Calculated properties

| compound | case | theory | remark | core-level Cl 2p3/2 binding-energy shift (relative to Cl bonded to Al in gaseous AlCl3) [eV] | initial-state part of the Cl 2p3/2 shift (relative to Cl bonded to Al in gaseous AlCl3) [eV] | final-state (screening) part of the Cl 2p3/2 shift (relative to Cl bonded to Al in gaseous AlCl3) [eV] |
|---|---|---|---|---|---|---|
| pristine monoclinic HfO2(001) | Cl atom (bonded to Al) of intact adsorbed AlCl3, surface coverage 0.95 nm⁻² | r2SCAN ΔSCF on r2SCAN+rVV10 geometries | not checked against measurements; the surface is metastable, as it has a lower form; at best metastable, as a reacted form is lower | -2.92 | -1.78 | -1.14 |